| Crystal | Space group | Case | Theory | Result | observed |
|---|---|---|---|---|---|
| Y2Ni2S5 | Cmc21 | - | r²SCAN | volume per atom 18.0 Å^3/atom | - |
| Re-Al compound Re₃Al | Pm-3n, no. 223 | (321) facet | GGA-PBEsol | surface energy per unit area 2.62 J/m^2 | - |
| iridium silicide Ir₂Si₃ | P-3m1, no. 164 | - | r²SCAN | volume per atom 14.5 Å^3/atom | - |
| hafnium silicide Hf₂Si | Fddd, no. 70 | - | r²SCAN | formation energy -0.77 eV per atom | Hf2Si (I4/mcm): formation enthalpy -188.3 kJ/mol, or -0.6505 eV/atom |
| lanthanum vanadium sulfide LaVS₄ | P2₁/c, no. 14 | - | r²SCAN+rVV10 | volume per atom 20.1 Å^3/atom | - |
| Rb3TlI4 | R-3m | (01-18) surface | r²SCAN+rVV10 | surface energy per unit area 0.15 J/m^2 | - |
| FeCuTmBaO₅ (100) surface | P4mm, no. 99 | - | r²SCAN+U | surface energy per unit area 1.34 J/m^2 | - |
| strontium manganese tungsten oxide Sr₂MnWO₆ | P2₁/c, no. 14 | - | HSE | net spin moment 0.00 μB per atom | - |
| FeRuP3 | Pmn21 | - | r²SCAN+rVV10 | calculated density 6.29 g/cm³; energy above the convex hull of competing phases 33 meV/atom; cohesive energy per atom 5.03 eV per atom; DOS at the Fermi level 0.03 per eV per atom | - |
| TaHf₂C₂N | P6₃mc, no. 186 | - | r²SCAN | calculated E_gap 0.00 eV | - |
| vanadium cobalt palladium telluride VCoPd₅Te₂ | I4mm, no. 107 | double counting: fixed, bands: pbesol, kelvin: 600 | PBEsol+DMFT at 600 K with a fixed double counting | magnetic-ion PDOS normalized to the total DOS at the poorer DMFT gap edge (0 when the gap is absent or determined by a wide band) 0.00 % | - |
| rock-salt YN (100) surface | Fm-3m, no. 225 | - | r²SCAN | surface energy per unit area 1.13 J/m^2 | - |